Calculated properties

Crystal; System; Method; Remark; Result
Ta segregated to the coincidence interface between Cu(001) and TiN(001); one solute atom per 0.83 nm², matched at 13:9 surface cells, rotated by 33.7°, TiN strained by 1.5% and 1.5%; DFT (PBEsol); "the same calculation in r2SCAN missed its lab check; an idealized interface, with no sites tried inside the TiN"; solute-induced change in the work of separation per solute atom in the Rice-Wang model, solute on the TiN side after fracture (negative = embrittling) 4.61 eV
W substituting for Al at the RuAl(110)/Si-terminated 3C-SiC(111) coincidence interface; one solute atom per 1.64 nm², matched at 13:20 surface cells, rotated by 16.1°, SiC strained by 0.8% and -1.3%; DFT (r2SCAN); "this method missed its lab check; an idealized interface, with no sites tried inside the SiC; the host has moments that may be an artifact"; "solute-induced change in the work of separation per solute atom in the Rice-Wang model, solute on the RuAl side after fracture (negative = embrittling) -0.22 eV; change in Griffith work of interfacial separation due to the solute, per unit area, solute on the RuAl free surface after cleavage -0.02 J/m^2"